{"compound": "La2MnRh2", "space_group": "Immm", "method": "BEEF-vdW", "net spin moment [μB/atom]": 0.73}
{"compound": "Cs2NiRhS4", "space_group": "P2/c", "system": "2 + 2 superlattice", "method": "r2SCAN+rVV10", "net spin moment [μB/atom]": 0.12}
{"compound": "AgNi", "space_group": "Cmmm", "method": "WC", "net spin moment [μB/atom]": 0.23}
{"compound": "cesium manganese bromide", "space_group": "P63/mmc, hexagonal", "method": "r2SCAN+rVV10", "remark": "not the ground state", "net spin moment [μB/atom]": 1.00}
{"compound": "Ru2Co2Cu2AlGa", "space_group": "P4mm", "system": "1 + 1 superlattice", "method": "PBEsol+SOC", "net spin moment [μB/atom]": 0.41}
{"compound": "Fe6AlGa", "space_group": "P4/mmm, tetragonal", "system": "(1,1) superlattice", "method": "AM05", "net spin moment [μB/atom]": 1.47}
{"compound": "PdPtNi6", "space_group": "P-3m1, trigonal", "system": "(2,2) superlattice", "method": "PBEsol", "net spin moment [μB/atom]": 0.55}
{"compound": "FeCo4ZnGa2", "space_group": "P4/mmm, tetragonal", "method": "r2SCAN", "net spin moment [μB/atom]": 0.81}
{"compound": "TiTaMoCo", "space_group": "Imm2", "method": "PBEsol", "net spin moment [μB/atom]": 0.09}
{"compound": "Co4NiPt", "space_group": "Pmn21, orthorhombic", "system": "(2,2) superlattice", "method": "PBEsol", "net spin moment [μB/atom]": 1.27}
{"compound": "TaWCo8Cu2", "space_group": "P-4m2", "system": "2 + 2 superlattice", "method": "r2SCAN", "net spin moment [μB/atom]": 0.91}
{"compound": "Ti2GaZn3", "space_group": "R-3m, rhombohedral", "method": "LDA", "net spin moment [μB/atom]": 0.00}
{"compound": "Tb2CuInC", "space_group": "P4/mmm, tetragonal", "method": "HSE12s", "net spin moment [μB/atom]": 2.54}
{"compound": "NiAuAg2", "space_group": "R3m, rhombohedral", "method": "v2-sregTM", "net spin moment [μB/atom]": 0.09}
{"compound": "CoPdMn2", "space_group": "R-3m", "method": "vdW-DF-cx", "net spin moment [μB/atom]": 1.94}
{"compound": "WCo5", "space_group": "Cmmm, orthorhombic", "method": "r2SCAN", "net spin moment [μB/atom]": 0.93}
{"compound": "MnPtSe2S2", "space_group": "Cm, monoclinic", "system": "(1,1) superlattice", "method": "LDA", "remark": "doubtful: it relaxed to a cell whose proportions differ from the given one's by over 8%", "net spin moment [μB/atom]": 0.40}
{"compound": "InCrFBrCl", "space_group": "Pmmm, orthorhombic", "system": "(1,1) superlattice", "method": "HSE06", "net spin moment [μB/atom]": 0.80}
{"compound": "Heusler MnCo2Ge", "method": "PBEsol", "net spin moment [μB/atom]": 1.25, "measured": "saturation moment per atom = 1.23 μB (Heusler)"}
{"compound": "L12 PtCo3", "method": "r2SCAN-L", "net spin moment [μB/atom]": 1.40}
{"compound": "Pt2Co3Cu3", "space_group": "R-3m", "system": "1 + 1 superlattice", "method": "vdW-DF-cx", "net spin moment [μB/atom]": 0.70}
{"compound": "MnPtNi6", "space_group": "P4/mmm, tetragonal", "system": "(1,1) superlattice", "method": "HSE06", "net spin moment [μB/atom]": 1.18}
{"compound": "CeAuSbBi", "space_group": "Pmm2, orthorhombic", "method": "r2SCAN", "net spin moment [μB/atom]": 0.20}
{"compound": "HfCrCu6", "space_group": "P4/mmm, tetragonal", "system": "(1,1) superlattice", "method": "rMS-RPBEl", "net spin moment [μB/atom]": 0.60}